diffusion of the pair of substitutional Co and a vacancy on Si sites along the (114)[1-10] symmetric tilt grain boundary in C11b WSi2 | RPBE (remark: not checked against measurements) | migration barrier (along [1-10]) 2.19 eV | migration barrier (along [22-1]) 4.08 eV | migration barrier in the easiest direction minus the bulk's 1.81 eV | migration barrier in the easiest direction minus the bulk's, plus the segregation energy -2.32 eV
zinc-blende ZnS (space group F-43m), Pd migration by the interstitial mechanism, path: the lowest for long-range travel, charge 0 | DFT-PBEsol (remark: not checked against measurements) | migration barrier 0.46 eV | migration volume (positive if pressure raises the barrier) 4.4 Å³ | slope of the migration barrier with tensile biaxial strain in the (001) plane (minimum over orientations) -19 meV/% | slope of the migration barrier with tensile biaxial strain in the (001) plane (maximum over orientations) -13 meV/% | slope of the migration barrier with tensile strain under uniaxial stress along [110] (minimum over orientations) -22 meV/% | slope of the migration barrier with tensile strain under uniaxial stress along [110] (maximum over orientations) 8 meV/%
zinc-blende gallium arsenide (space group F-43m), Zn_i diffusion, path: the lowest for long-range travel, charge 0 | DFT-r2SCAN | migration barrier 1.25 eV
TaTiN2 (space group I41/amd), antimony diffusing by the vacancy mechanism, atomically ordered alloy, impurity substituting for nitrogen and paired with a vacant nitrogen site | PBEsol on r²SCAN geometries (remark: not checked against measurements; activation energies built on it missed their lab check) | migration barrier (in all three dimensions) 2.78 eV | top of the highest hop in which the guest moves (above the lowest guest-vacancy pair) 1.74 eV
MoP (molybdenum phosphide) (space group P-6m2), calcium diffusing by the vacancy mechanism, substituting for Mo, as a complex with a vacant Mo site | optB86b-vdW on r²SCAN geometries (remark: not checked against measurements; a structure wasn't relaxed in its final electronic state; activation energies built on it missed their lab check) | migration barrier (within the (001) plane) 3.94 eV | upper bound on the migration barrier (in all three dimensions) 5.46 eV | top of the highest hop in which the guest moves (above the lowest guest-vacancy pair) 1.37 eV
diffusion of the pair of substitutional Al and a vacancy on Si sites along the (011) twin boundary in MnP-type NiSi | DFT-r2SCAN (remark: not checked against measurements) | migration barrier (along [100]) 1.40 eV | migration barrier (along [01-1]) 1.40 eV | migration barrier in the easiest direction minus the bulk's -0.04 eV | migration barrier in the easiest direction minus the bulk's, plus the segregation energy -0.32 eV